Calculated properties

compound & space group & functional & result \\
\hline
CoNiRh & I4mm, No. 107 & r2SCAN & calculated band gap 0.00 eV \\
Sr3DyRhO6 & R-3c, No. 167 & r2SCAN & basal-plane hole effective mass 4.7 m_0; c-axis hole effective mass 5.5 m_0 \\
NiIrSi & Pnma, No. 62 & r2SCAN & DOS at EF 0.66 per eV per atom \\
CuAl(SO4)2 & C2/m, No. 12 & r2SCAN & mean Bader basin volume V_Bader of Cu 17.8 Å³; mean Bader basin volume V_Bader of Al 3.2 Å³; mean Bader basin volume V_Bader of S 3.4 Å³; mean Bader basin volume V_Bader of O 14.6 Å³ \\
Zn2Sn2As3N & C2 & HSE06 & calculated Eg^dir 0.28 eV; calculated band gap in the presence of spin-orbit coupling 0.25 eV; calculated SOC-corrected minimum direct gap 0.27 eV \\
MgNiFe4O8 & R3m & HSE06 & largest unsigned sphere-projected magnetic moment among iron sites 4.01 μ_B; largest unsigned sphere-projected magnetic moment among nickel sites 1.70 μ_B; largest unsigned sphere-projected magnetic moment among oxygen sites 0.33 μ_B \\
Mn5SiC & Cmcm, No. 63 & r2SCAN & absorption cross section per unit volume of a small sphere in water from 400 to 700 nm 13 μm²/μm³; absorption cross section per unit volume of a small sphere in water from 700 to 1350 nm 4.5 μm²/μm³ \\
Zr3Fe7ZnAl & R3m, No. 160 & r2SCAN & aluminum 3p occupation number per atom 2.5; occupied Al 3p band centre relative to EF -3.30 eV \\
Li2Ba4Cd3P6 & Cmcm, No. 63 & r2SCAN+rVV10 & calculated band gap 0.73 eV \\
C11H13NO & P21, No. 4 & r2SCAN+rVV10 & carbon 2p occupation number per atom 2.8; occupied C 2p band center relative to the valence band maximum -4.41 eV; hydrogen 1s occupation number per atom 0.7; occupied H 1s band center relative to the valence band maximum -5.60 eV; oxygen 2p occupation number per atom 4.7; occupied O 2p band center relative to the valence band maximum -3.04 eV \\
ScAuZnGa & F-43m, No. 216 & r2SCAN & atomic volume 17.0 Å^3/atom \\
Mo4Mn3 & P6/mmm, No. 191 & r2SCAN & interband ε2 at 3 eV 23; interband ε2 at 5 eV 14 \\
K3Pb2NpS6 & C2/m, No. 12 & HSE06 & calculated band gap 1.43 eV \\
UCoGe & Pnma, No. 62 & r2SCAN & abs(CQ) for Ge 20.7 MHz; highest-frequency Ge NQR line 3.44 MHz \\
Mg4Rh3Zn & I4/mmm, No. 139 & r2SCAN & bulk elastic modulus 110 GPa \\
CaBi2HfO6 & R3, No. 146 & r2SCAN & heat of formation -2.42 eV per atom \\